BaCrS2 (P4/nmm), (100) surface, 6.8 Å film by DFT-HSE06 => largest spin moment on one atom 3.475 μB
Y2Pt4Ga3Si (yttrium platinum gallium silicide) (#115), As_Si, substitution level 1/4 by DFT-PBEsol => density of states within about 0.4 eV of the Fermi level 0.440 states/eV per atom
ZrI2 (zirconium iodide), 2D slab by HISS (remark: doubtful: the step to a band edge, which was taken from another method's bands, may not hold here) => ionization potential 4.52 eV
AsI6MnTl (11-20) surface (#149), 3.7 Å slab by GAM => electron affinity 4.10 eV
I2Mg2Se, neutral Va_Se in a sheet, pure-element reservoirs, 35-atom supercell by DFT-r2SCAN => formation energy 4.68 eV
CrB-type BNi (001) surface, 10.4 Å slab by DFT-PBEsol => surface energy 2.82 J/m2
intermetallic LaScZn2 (#123) by DFT-r2SCAN => density of states within about 0.2 eV of the Fermi level 0.990 states/eV per atom, mean Fermi velocity 2.790 10⁵ m/s
Hf2NbS3Te3 (#156), Bi_Nb, substitution level 1/4 by r2SCAN+SOC (remark: doubtful: it includes the strain energy of another functional's geometry) => substitution energy 2.36 eV